With r2SCAN meta-GGA, we obtain for the (110) surface of ZnPt3V2 [P4/mmm, tetragonal] (5.8 Å film) a work function φ of 4.85 eV. Calculations on a (0001) thin film of AlCuMg2 (about 13 Å thick (on the ordered crystal's own axes), with Zn for the outermost Mg) with DFT-LDA yield a work function φ of 4.26 eV. Calculations on the (010) surface of LaY2RhPd2Sn3 [Amm2] (19.4 Å film) with DFT (PBEsol) yield a work function φ of 3.34 eV. With DFT-LDA, we obtain for the (101) surface of ScBaP [P4/nmm, tetragonal] (7.8 Å film) a work function φ of 1.24 eV. With DFT (PBEsol), we obtain for a (100) thin film of SnAs (about 8 Å thick) a work function φ of 4.54 eV. With DFT (PBEsol), we obtain for the (10-10) surface of ZrOsAs [P-62m] (5.7 Å film) a work function φ of 3.91 eV. With vdW-DF2, we obtain for a (110) thin film of InLaMgSr (about 14 Å thick) a work function φ of 3.44 eV. With PBEsol+SOC, we obtain for the (10-10) surface of GdPt2In [P63/mmc] (7.9 Å film) a work function φ of 3.91 eV. With r2SCAN meta-GGA, we obtain for the (110) surface of Zr2InAl [P4/mmm] (8.6 Å film) a work function φ of 3.83 eV. With DFT (PBEsol), we obtain for the (001) surface of Bi2SnBa2 [Immm, orthorhombic] (5.1 Å film) a work function φ of 1.86 eV. Calculations on a (110) film of MgIrZn (about 9 Å thick, with In for the outermost Mg) with HISS+SOC yield a work function φ of 4.68 eV. With HSE06 hybrid DFT, we obtain for a (100) thin film of CoIr3 (about 8 Å thick) (remark: doubtful) a work function φ of 5.10 eV. Calculations on the (100) surface of Cu7Ag2 [C2/m, monoclinic] (20.8 Å film) with r2SCAN meta-GGA yield a work function φ of 4.38 eV. With vdW-DF3-opt2, we obtain for the (010) surface of Sn4Au2Pd [C2/m, monoclinic] (6.3 Å film) a work function φ of 4.58 eV. With HSE06 hybrid DFT, we obtain for the (100) surface of Ni3PtFe3Mn [Imm2, orthorhombic] (8.9 Å film) a work function φ of 4.26 eV. Calculations on the (110) surface of Hf5MoFe4 [P4/mmm] (8.8 Å film) with HSE06 hybrid DFT (remark: doubtful) yield a work function φ of 4.46 eV.